Computed values

compound; space group; system; functional; remark; result
beta-Ga2O3; C2/m; interstitial N; HSE; -; "shortest N–O separation, defect charge +3 1.18 Å; shortest N–O separation, defect charge +1 1.22 Å; shortest N–O separation, defect charge 0 1.32 Å; shortest N–O separation, defect charge -1 1.45 Å"
tetragonal hafnium(IV) oxide; -; N interstitial (Nᵢ); r²SCAN; this charge state isn't settled; "shortest N–O separation, defect charge +5 1.25 Å; shortest N–O separation, defect charge +3 1.38 Å; shortest N–O separation, defect charge 0 1.35 Å; shortest N–O separation, defect charge -1 1.46 Å; shortest N–O separation, defect charge -2 1.46 Å"
zirconium(IV) oxide; P4₂/nmc, #137; substitutional N on the O site (NO); HSE; this charge state isn't settled; "shortest N–O separation, defect charge +1 1.46 Å; N displacement from the ideal lattice site, charge state +1 0.03 Å"
macedonite (lead(II) titanate); -; N interstitial (Nᵢ); r²SCAN; this charge state isn't settled; "shortest N–O separation, defect charge +3 1.28 Å; shortest N–O separation, defect charge 0 1.34 Å; shortest N–O separation, defect charge -1 1.43 Å; shortest N–Ti separation, defect charge -3 1.90 Å"